First-principles data

Compound; System; Functional; Remark; E^f (q = +1) [eV]
interstitial H near the interface of HfO2/SiO2 on Si(110); 1.7 Å into the amorphous SiO2 from interface 4, the lower (110) face of Si against SiO2, bonded to 1 O at charge +1, bonded to 2 Hf at charge -1, Fermi level at the VBM of Si, against H2 molecules; HSE06 hybrid DFT; "one site in one model; not checked against measurements"; 0.39